Calculated properties

We ran DFT (r2SCAN) on the (110) surface of Heusler Ni2MnGe in Fm-3m and found that its adsorption energy of H2O calculated with the r²SCAN functional is -0.62 eV, its adsorption energy of NH3 calculated with the r²SCAN functional is -0.91 eV and its E_ads(H2O) − E_ads(NH3) (r2SCAN) is 0.289 eV.

When the (010) face of Cu13Si2 in #63 (slab: large) is calculated with DFT (r2SCAN), the adsorption energy of H2O calculated with the r²SCAN functional is -0.39 eV, the adsorption energy of NH3 calculated with the r²SCAN functional is -0.77 eV and the E_ads(H2O) − E_ads(NH3) (r2SCAN) is 0.384 eV.

We ran DFT (r2SCAN) on the (113) surface of Ag8Sn3 in C2/m and found that its adsorption energy of H2O calculated with the r²SCAN functional is -0.23 eV, its adsorption energy of NH3 calculated with the r²SCAN functional is -0.43 eV and its E_ads(H2O) − E_ads(NH3) (r2SCAN) is 0.207 eV.

When Ag5IrSc6 in #65 is calculated with DFT (r2SCAN), the adsorption energy of H2O calculated with the r²SCAN functional is -0.99 eV, the adsorption energy of NH3 calculated with the r²SCAN functional is -1.11 eV and the E_ads(H2O) − E_ads(NH3) (r2SCAN) is 0.116 eV.

We ran DFT (r2SCAN) on the (10-1) face of VCo2Se3 in #11 and found that its adsorption energy of H2O calculated with the r²SCAN functional is -0.10 eV, its adsorption energy of NH3 calculated with the r²SCAN functional is -0.07 eV and its E_ads(H2O) − E_ads(NH3) (r2SCAN) is -0.027 eV.

We ran DFT (r2SCAN) on the (011) face of NiCoY in #74 and found that its adsorption energy of H2O calculated with the r²SCAN functional is -0.94 eV, its adsorption energy of NH3 calculated with the r²SCAN functional is -0.99 eV and its E_ads(H2O) − E_ads(NH3) (r2SCAN) is 0.056 eV.

We ran DFT (r2SCAN) on the (100) face of Mo4Y2O15 in #14 (slab: large) and found that its adsorption energy of H2O calculated with the r²SCAN functional is -0.87 eV.

When the (0001) face of La2SbCl2 in #164 is calculated with DFT (r2SCAN), the adsorption energy of H2O calculated with the r²SCAN functional is -0.54 eV.

When the (010) face of Al2AgY in #63 (slab: large) is calculated with DFT (r2SCAN), the adsorption energy of H2O calculated with the r²SCAN functional is -0.77 eV, the adsorption energy of NH3 calculated with the r²SCAN functional is -0.95 eV and the E_ads(H2O) − E_ads(NH3) (r2SCAN) is 0.188 eV.

We ran DFT (r2SCAN) on the (10-12) face of Hf2YN3 in #164 and found that its adsorption energy of H2O calculated with the r²SCAN functional is -0.68 eV.

We ran DFT (r2SCAN) on the (111) face of IrCo3 in #221 and found that its adsorption energy of H2O calculated with the r²SCAN functional is -0.43 eV, its adsorption energy of NH3 calculated with the r²SCAN functional is -0.92 eV and its E_ads(H2O) − E_ads(NH3) (r2SCAN) is 0.484 eV.

When the (100) face of In2AgAsTe2 in #119 is calculated with DFT (r2SCAN), the adsorption energy of H2O calculated with the r²SCAN functional is -1.02 eV.

We ran DFT (r2SCAN) on the (301) surface of Ag8In in I4/mmm and found that its adsorption energy of H2O calculated with the r²SCAN functional is -0.25 eV, its adsorption energy of NH3 calculated with the r²SCAN functional is -0.45 eV and its E_ads(H2O) − E_ads(NH3) (r2SCAN) is 0.196 eV.

When the (001) surface of La3Ag5Zn6 in Immm (slab: large) is calculated with DFT (r2SCAN), the adsorption energy of H2O calculated with the r²SCAN functional is -0.84 eV, the adsorption energy of NH3 calculated with the r²SCAN functional is -0.88 eV and the E_ads(H2O) − E_ads(NH3) (r2SCAN) is 0.041 eV.

We ran DFT (r2SCAN) on the (0001) face of RhRu3 in #194 and found that its adsorption energy of H2O calculated with the r²SCAN functional is -0.55 eV, its adsorption energy of NH3 calculated with the r²SCAN functional is -1.07 eV and its E_ads(H2O) − E_ads(NH3) (r2SCAN) is 0.52 eV.

When the (111) face of Rh is calculated with DFT (r2SCAN), the adsorption energy of H2O calculated with the r²SCAN functional is -0.47 eV, the adsorption energy of NH3 calculated with the r²SCAN functional is -0.99 eV and the E_ads(H2O) − E_ads(NH3) (r2SCAN) is 0.518 eV.